With MGGAC, we obtain for In2BaTe4 in P4/nbm, tetragonal a calculated band gap of 1.83 eV.

Calculations on RuVHf2 in P4/mmm, tetragonal with SevenNet-l3i5 (machine-learned potential) (remark: not the ground state) yield a C44 of 32.05 GPa, a Hill-averaged Poisson ratio of 0.393, a v_L (polycrystal) of 4.190 km s⁻¹, a speed of sound (shear waves, polycrystal) of 1.757 km s⁻¹ and a θ_D^el of 229.3 K.

With GGA-PBEsol, we obtain for Al4Ag in I4/mmm, tetragonal a ρ of 4.425 g/cm³, a ⟨d_NN⟩ of 2.815 angstrom, a unit-cell edge length a of 2.884 angstrom, a unit-cell edge length c of 19.48 angstrom and a mean distance d_avg of the 12 nearest atoms from the Ag site of 2.835 angstrom.

With r²SCAN, we obtain for Ag6IrSc in Fm-3m, cubic an intrinsic resistivity at 300 K of 46.2 micro-ohm cm.

With HSE03, we obtain for BeS (beryllium sulfide) in P-3m1, trigonal (remark: doubtful: it includes the strain energy of another functional's geometry) an E − E_WZ of 109.7 meV atom⁻¹.

With r²SCAN+D3(BJ), we obtain for VBaSbO6 in P312, trigonal a frequency of the lowest Γ-point optical mode (negative values denote imaginary frequencies) of 45.16 cm^-1, a mean clamped-ion dielectric constant of 4.328 and a mean long-wavelength refractive index of 2.080.

With LDA, we obtain for GeSi4C5 in Imm2, orthorhombic a calculated E_g^dir of 1.316 eV.

With GGA-PBEsol, we obtain for SrMg2P2 in I4/mmm a directionally averaged hole effective mass (harmonic mean) of 0.452 m_e, a G_VRH of 14.55 GPa, a Young's modulus E in the Hill approximation of 39.69 GPa, a C11 of 119.7 GPa and a C12 of 13.89 GPa.

With r²SCAN-L, we obtain for GaSbNP in P3m1, trigonal an atomic volume of 19.2 Å^3/atom.

Calculations on Pt2SSe2Te in P3m1, trigonal with rev-vdW-DF2 yield an atomic volume of 22.8 Å^3/atom.

With HSE, we obtain for Ir5W3 in Amm2, orthorhombic a DOS within ~0.2 eV of E_F of 0.399 states/eV per atom, a G_VRH of 233.3 GPa, a Young's modulus E in the Hill approximation of 582.5 GPa, a Hill-averaged Poisson ratio of 0.248, a v_L (polycrystal) of 5.671 km s⁻¹ and a speed of sound (shear waves, polycrystal) of 3.281 km s⁻¹.

With HSE, we obtain for AlGa2InP4 in P3m1, trigonal (on the lattice of InGa2AlAs4) a frequency of the lowest Γ-point optical mode (negative values denote imaginary frequencies) of 58.95 cm^-1.

Calculations on GaIn3Se3S in Cm, monoclinic (+1% uniaxial strain along [001]) with SevenNet-0+D3(BJ) (machine-learned potential) yield an atomic volume of 27.6 Å^3/atom.

Calculations on Nb2WSi6 in C222 with optB88-vdW yield a formation energy per atom of -0.27 eV per atom.

With HSEsol, we obtain for InGaSSe in R3m (-1% biaxial strain in the (0001) plane) a calculated band gap of 1.61 eV.

Calculations on ZnAgCu2 in P4mm, tetragonal with AM05 yield a formation energy per atom of -0.01 eV per atom.

With HISS, we obtain for Zn3Au2Y in P6/mmm, hexagonal (on the lattice of YNi2Zn3) a calculated band gap of 0.00 eV.

With r²SCAN+SOC, we obtain for SrBa3 in Cmmm, orthorhombic an atomic volume of 62.7 Å^3/atom.

Calculations on Zn2SrTeO6 in R-3, rhombohedral with DD-r²SCANH yield a calculated band gap of 5.87 eV.

Calculations on Nb2TaC2 in Immm, orthorhombic with LDA yield a formation energy per atom of -0.63 eV per atom.

With HSE, we obtain for SnSi4 in Imm2 a calculated E_g^dir of 0.964 eV.

With GGA-PBEsol, we obtain for Ca4RbKCs2Sb4 in I4mm, tetragonal (-1% uniaxial strain along [100]) a frequency of the lowest Γ-point optical mode (negative values denote imaginary frequencies) of 37.00 cm^-1, a mean clamped-ion dielectric constant of 6.331 and a mean long-wavelength refractive index of 2.516.

With rVV10, we obtain for Pt2WSSe5 in P3m1, trigonal a formation energy per atom of -0.27 eV per atom.

With r²SCAN0, we obtain for Ge2STe in Cm, monoclinic (-1% biaxial strain in the (001) plane) a calculated E_g^dir of 1.397 eV.

Calculations on CuS (copper(II) sulfide) in P6_3mc, hexagonal with PET-OMat-S (machine-learned potential) yield a frequency of the lowest Γ-point optical mode (negative values denote imaginary frequencies) of 22.33 cm^-1.

With vdW-DF-cx, we obtain for Y2ZnAl in Amm2 a DOS within ~0.2 eV of E_F of 1.091 states/eV per atom and a Fermi velocity averaged over the Fermi surface of 2.418 10⁵ m/s.

Calculations on Al4InN5 in R-3m, rhombohedral (+0.8% biaxial strain in the (0001) plane) with GGA-PBEsol yield an atomic volume of 9.3 Å^3/atom.

Calculations on Sn2GeSe6 in R-3, rhombohedral with LDA yield a calculated band gap of 0.24 eV.

With r²SCAN+D3(BJ), we obtain for SeTe2 in P1, triclinic (+1% biaxial strain in the (001) plane) a calculated band gap of 0.54 eV.

Calculations on LiICl2 in P6_3/mmc, hexagonal with optB88-vdW yield an atomic volume of 27.3 Å^3/atom.

Calculations on HgSnS2 in R-3m, rhombohedral with LDA (remark: doubtful: it relaxed to a cell whose proportions differ from the given one's by over 8%) yield an atomic volume of 23.1 Å^3/atom.

With GGA-PBEsol, we obtain for Ca3S2Se in P-3m1, trigonal (-3.6% biaxial strain in the (10-10) plane) (remark: without LO-TO splitting) a highest Γ-point phonon frequency of 320 cm^-1.